DFT results

1. gas-phase dissociative electron attachment e⁻ + MoCl4(OEt) → MoCl3(OEt)⁻ + Cl: PBE0-D3(BJ)//ωB97X-D3(BJ) (remark: not checked against measurements) thermochemical threshold energy at 0 K 0.12 eV
2. amorphous indium gallium zinc oxide with an atomic ratio of In:Ga:Zn = 3:1:1, O atom (bonded to 3 In and 1 Ga at 2.01 to 2.27 Å), quenched structure 3, no defects: r2SCAN with semicore states (remark: such values missed their lab check; a learned potential made the glass) quadrupole coupling C_Q of ¹⁷O 2.81 MHz